amorphous 1:3:2 indium-gallium-zinc oxide, Zn atom (bonded to 5 O; to 4 O without the defect; 2.61 Å from the defect) at interstitial H (charge -1; as a hydroxyl; nearest metals Ga at 2.4 Å, Zn at 2.6 Å, In at 2.9 Å, Zn at 3.0 Å and Zn at 3.0 Å) | DFT (r2SCAN) (remark: not checked against measurements; a learned potential made the glass; metals trap two of the electrons, and in HSE06 such forms are almost never as stable as charge +1; includes a lasting rearrangement of the glass; without the cell's charged background, about 0.2 eV higher per unit of positive charge; with the core hole its sign may differ) | initial-state Zn 1s binding-energy shift (relative to its element's mean in the defect-free film): -0.11 eV | initial-state Zn 1s binding-energy shift (relative to the same atom without the defect): -0.46 eV
perovskite SrTiO3 with 1 Ga and 1 Nb both substituting for Ti per 8 formula units, lowest arrangement found, stress-free, space group P1 | HSE06 on r2SCAN+rVV10 geometries (remark: not checked against measurements) | theoretical band gap: 3.49 eV
CH3O adsorbed on Al/Sc-terminated Al3Sc(111) | rev-vdW-DF2 | shortest bond from adsorbate O to surface Al: 2.00 Å | shortest bond from adsorbate O to surface Sc: 2.20 Å | C-H bond length within the adsorbate: 1.10 Å | C-O bond length within the adsorbate: 1.45 Å
wurtzite GaN doped with 16.7% Y on the cation sites, (0001) film at 0% biaxial strain, one quasi-random Ga40Y8N48 cell, single domain | DFT (PBEsol) (remark: not checked against measurements) | elastic constant C11: 274 GPa | elastic constant C12: 127 GPa | elastic constant C13: 110 GPa | elastic constant C33: 267 GPa | elastic constant C44: 72 GPa
adsorbed CH2CCH2 on β-phase Mo2N(001) with a mixed Mo–N termination | detailed balance with unit sticking on r2SCAN+rVV10//rev-vdW-DF2 (remark: the same calculation in rev-vdW-DF2 missed its lab check on binding energies) | log10 of the desorption rate constant in s⁻¹ (200 °C): -16.4 | log10 of the desorption rate constant in s⁻¹ (300 °C): -10.4 | log10 of the desorption rate constant in s⁻¹ (400 °C): -6.2
wurtzite AlN with 16.7% Mg and 16.7% Zr on the cation sublattice, (0001) film at -1% biaxial strain, one quasi-random Al32Mg8Zr8N48 cell | DFT (LDA) (remark: not checked against measurements) | longitudinal sound speed along c at open circuit: 8.69 km/s
gaseous CoCl2(C2H4)⁻, triplet, anion of: dichloro(ethylene)cobalt | ωB97X-D3(BJ) | Hirshfeld charge on the Co atom: 0.09 e | Hirshfeld charge on each Cl atom: -0.46 e | Hirshfeld charge on the ethylene ligand: -0.17 e | Hirshfeld spin population on the Co atom: 2.00 | Hirshfeld spin population on each Cl atom: 0.05 | Hirshfeld spin population on the ethylene ligand: -0.11
Ru(0001), with a quarter layer of O in hcp hollows (2×2), surface Ru atom (bonded to H, O and 9 Ru; 1.1 Å below the adsorbate-free surface's top heavy atom; one of 2 alike) beside reacted BH3 (split into BH2 (on O and Ru) and H (on Ru)), coverage 0.99 per nm² | r2SCAN ΔSCF on r2SCAN+rVV10 geometries (remark: its lab check passed, but had no case like this; other products may be lower) | core-level Ru 3d5/2 binding energy (from the Fermi level, calibrated to one measured line): 279.97 eV | core-level Ru 3d5/2 binding-energy shift (relative to the substrate's own line): -0.02 eV | initial-state part of the Ru 3d5/2 shift (relative to the substrate's own line): 0.08 eV | final-state (screening) part of the Ru 3d5/2 shift (relative to the substrate's own line): -0.10 eV
amorphous Si3N4 with 4.3 NH2 and 4.3 NH per nm², reaction N-H* + AlHMe2 → N-AlHMe* + CH4 (AlHMe2 = hydridodimethylaluminium), 1.16 nm² cell | ωB97M-V//r2SCAN+rVV10 (remark: not checked against measurements; its edge-sharing tetrahedra may be unusually reactive; one patch of a glass that a learned potential made; the slab has a lower form) | reaction energy (from the separated reactants to the adsorbed products): -2.17 eV | reaction energy (from the separated reactants to the separated products): -1.97 eV | desorption energy of the gaseous product: 0.21 eV
gaseous BMe2(NEt2) | PBE0-D3(BJ) | dipole moment: 1.31 D | HOMO energy: -6.83 eV | theoretical HOMO-LUMO gap: 6.63 eV | zero-point energy: 573.0 kJ/mol | standard entropy at 298 K: 427 J/(mol K) | harmonic wavenumber of the strongest infrared band: 1533 cm-1
gas-phase dissociative electron attachment e⁻ + InMe3(PMe3) → InMe2(PMe3) + CH3⁻ | r2SCAN-D4//ωB97X-D3(BJ) (remark: not checked against measurements) | thermochemical threshold energy at 0 K: 2.63 eV
gas-phase reaction Mo(CF3)F5 → MoF5 + CF3 | ωB97M-V//PBE0-D3(BJ) | bond dissociation enthalpy at 298 K: 82.0 kJ/mol | Gibbs energy of reaction at 298 K and 1 bar: 22 kJ/mol | Gibbs energy of reaction at 500 K and 1 bar: -18 kJ/mol | Gibbs energy of reaction at 700 K and 1 bar: -57 kJ/mol
aqueous reaction of water with the In2O3 model cluster InF2(H2O)-OIn(OH)2(H2O) that breaks the In–O bond, 3 further explicit waters, in pure water, hydrolysis | PBE0-D3(BJ)/SMD//B3LYP-D4 (remark: this method missed its lab check; the metal has fewer neighbors than in many solids, so may react far more easily than its film; the metal may hold too few waters; ωB97M-V's barriers on metals are below measured ones; forms with a further bridge, which can be much lower, were left out) | Gibbs energy barrier at 25 °C (largest rise from the reactants or any minimum reached first): 43.6 kJ/mol | log10 of the Eyring rate per bond in s⁻¹ (25 °C, in pure water): 5.2
hydrogen-containing amorphous carbon (36 at.% H, cell formula C96H54), one Cl2 molecule, at one cell's lowest site, centred 1.66 Å from the nearest atom of the undisturbed glass, closest contact Cl to H 1.93 Å | rev-vdW-DF2 on r2SCAN+rVV10 geometries (remark: not checked against measurements; the glass is a bond-switching model; for the intact gas, which may also react with the glass) | solution energy (from the free gas, negative if bound): 4.28 eV
pseudomorphic Au film on the bare W-terminated WC(0001) surface | DFT (PBEsol) (remark: the same calculation in r2SCAN+rVV10 missed its lab check on wetting) | energy per atom to add monolayer 1 from the unstrained bulk metal (negative if it wets): -0.75 eV | energy per atom to add monolayer 2 from the unstrained bulk metal: -0.16 eV | energy per atom to add monolayer 3 from the unstrained bulk metal: -0.07 eV | change in surface energy from the first monolayer, against the bulk metal: -1.64 J/m² | binding energy per atom of the first monolayer against free atoms (positive if bound): 4.48 eV
amorphous Al2O3, one He atom, at one cell's bottleneck, in a ring of 4 Al and 4 O atoms, centred 1.91 Å from the nearest atom of the undisturbed glass, closest contact He to O 2.05 Å | transition-state theory on r2SCAN+rVV10 (remark: not checked against measurements; a learned potential made the glass; uncertain by an order of magnitude or more; a real film may be far more permeable) | log10 of the permeability in mol/(m s Pa) (that cell's, dilute gas, 25 °C): -40.6 | log10 of the permeability in mol/(m s Pa) (that cell's, dilute gas, 200 °C): -30.6 | log10 of the permeability in mol/(m s Pa) (that cell's, dilute gas, 400 °C): -25.6
elementary step CH2CNH* + * → CH2CN* + H* on RuAl(100) with Al termination | optB88-vdW//rev-vdW-DF2 (remark: not checked against measurements) | reaction energy (each species adsorbed separately): 0.04 eV
the gas-phase dissociative electron attachment e⁻ + CrOBr → CrBr⁻ + O | B2GP-PLYP-D3(BJ)//ωB97X-D3(BJ) (remark: not checked against measurements; spin-contaminated; a ground state's spin is unsure) | thermochemical threshold energy at 0 K: 3.30 eV
amorphous In-Zn oxide (In:Zn = 1:2), O atom (bonded to 3 In; to 3 In and 1 Zn without the defect; 2.38 Å from the defect) at interstitial H (charge -1; as a hydroxyl; nearest metals Zn at 2.5 Å, Zn at 2.5 Å, Zn at 2.6 Å, Zn at 2.6 Å and In at 2.7 Å) | HSE06 on r2SCAN geometries (remark: such values missed their lab check; a learned potential made the glass; it may ionize in a larger cell; metals trap two of the electrons, and in HSE06 such forms are almost never as stable as charge +1) | quadrupole coupling C_Q of ¹⁷O: 3.46 MHz
aqueous [In(C10H12N2O8)(OH)]²⁻, distorted capped trigonal prismatic, singlet, ligand bound by 2 amine N and 4 carboxyl O; ligand, in any protonation state: ethylenediaminetetraacetate | B3LYP-D4/C-PCM with no outer waters | highest harmonic wavenumber: 3816 cm-1
amorphous HfO2 with 6.7 OH/nm², hexafluoroacetylacetone (enol) adsorbed, 1.19 nm² cell, gas at 10 Pa | transition-state theory on rev-vdW-DF2//r2SCAN+rVV10 (remark: not checked against measurements; one patch of a glass that a learned potential made) | log10 of the equilibrium fractional coverage by the intact molecule, ignoring reactions (250 °C): -6.4
2H-MoSe2 (space group P63/mmc), Mo-site Ga (Ga(Mo)) | DD-RSH-CAM (remark: this method missed its lab check) | highest stable charge: 0.00 e | lowest stable charge: -2 e
aqueous ligand substitution [GeF3(OH)(H2O)2] + HF → [GeF4(H2O)2] + H2O | PBE0-D3(BJ)/SMD//B3LYP-D4 with 12 explicit outer waters (remark: not checked against measurements, and ωB97M-V/SMD's mean absolute error on binding constants is 1.8 log units) | log10 of the equilibrium constant at 25 °C: 3.7
adsorbed MoF6 on the distorted bare c-TaN(100) surface, coverage 0.65 per nm², intact | r2SCAN+rVV10 (remark: the thin slab distorts; the surface is metastable, as it has a lower form; at best metastable, as a reacted form is lower in r2SCAN+rVV10) | shortest bond from adsorbate Mo to surface N: 2.19 Å | shortest bond from adsorbate F to surface Ta: 2.06 Å | largest change in Mo-F bond length on adsorption: 0.307 Å
wurtzite ZnO with Al on 8.33% of the cation sites and compensating vacancies on 4.17% of the cation sites, stress-free, one quasi-random Zn42Al4O48 cell, single domain | DFT (PBEsol) (remark: the same calculation in r2SCAN+rVV10 missed its lab check) | piezoelectric constant d33: 12.3 pm/V | piezoelectric constant d31: -6.0 pm/V | piezoelectric constant d15: -13.0 pm/V | piezoelectric constant d33,f of a clamped film (along c): 6.39 pm/V
the aqueous reaction H2O + Si(OH)(GeH3)(SiH3)2 → Si(OH)2(GeH3)(SiH3) + SiH4, undissociated molecules at 1 mol/L in pure water, no explicit solvent | PBE0-D3(BJ)/SMD//B3LYP-D4 (remark: checked against only a few measurements) | Gibbs energy of reaction at 25 °C: -78.7 kJ/mol
electron-impact ion-pair formation from gas-phase SiOCl2 giving SiOCl⁺ and Cl⁻ | B2GP-PLYP-D3(BJ)//ωB97X-D3(BJ) (remark: not checked against measurements) | thermochemical threshold energy at 0 K: 9.99 eV
Re substituting for Mo at the Σ3 (111)[1-10] symmetric tilt grain boundary in bcc Mo, one Re atom per 0.17 nm² of boundary, pulled along its normal at 0 K with the lateral lattice held, 30-site bicrystal 4.5 Å across at its narrowest with boundaries 14 Å apart, strain counted from the clean bicrystal's length, tension positive | DFT (r2SCAN) | normal stress (at 0% strain): 0.1 GPa | normal stress (at 3% strain): 9.8 GPa | normal stress (at 6% strain): 18.0 GPa | normal stress (at 9% strain): 24.5 GPa | normal stress (at 12% strain): 29.6 GPa | normal stress (at 15% strain): 33.6 GPa
gaseous SiBr | PBE0-D3(BJ) | Si-Br distance (centre to ligand): 2.229 Å | intrinsic atomic orbital charge on the central Si: 0.19 e | Bader charge on the central Si: 0.69 e
gas-phase reaction NiCl2(cod) → NiCl(cod) + Cl, cod: 1,5-cyclooctadiene | PBE0-D3(BJ) (remark: a ground state's spin is unsure) | bond dissociation enthalpy at 298 K: 259.7 kJ/mol | reaction entropy at 298 K and 1 bar: 134 J/(mol K)
oxygen interstitial defect in amorphous In-Ga-Zn oxide of metal composition In:Ga:Zn = 5:1:6, at a site where it rests at charge 0 as a peroxide ion, with O bonded to Zn at 2.00 Å, In at 2.18 Å, and O bonded to Zn at 2.05 Å, In at 2.20 Å, In at 2.34 Å, Fermi level at the conduction band minimum, against ½O2 | hybrid DFT (HSE06) (remark: a learned potential made the glass; not checked against measurements, and a related check on crystals missed; one site in one model) | formation energy (charge 0): 1.09 eV
β-Ga2O3 (space group C2/m), Be–vacancy pair moving on the Ga sublattice, path: the lowest for long-range travel along one line, charge -4 | hybrid DFT (HSE06) (remark: the pair may not be bound; a rival form or path lies close; not checked against measurements) | migration volume (positive if pressure raises the barrier): 1.9 Å³ | slope of the migration barrier with tensile biaxial strain in the (001) plane: 52 meV/% | slope of the migration barrier with tensile strain under uniaxial stress along [100]: 47 meV/%